A15 Nb3Te
functional: r2SCAN
r2SCAN plasma frequency: 4.58 eV
r2SCAN resistivity of a square wire of width 8 nm at 300 K: 51.0 μΩ cm
phonon-limited electrical resistivity at 77 K from the Ziman formula: 4.89 μΩ cm
temperature coefficient of resistivity (TCR) due to electron-phonon scattering at 300 K, calculated with r2SCAN: 0.37 % per K
r2SCAN Drude scattering time τ at 300 K: 6.8 fs
resistivity ratio of the least conductive to the most conductive direction at the r2SCAN level: 1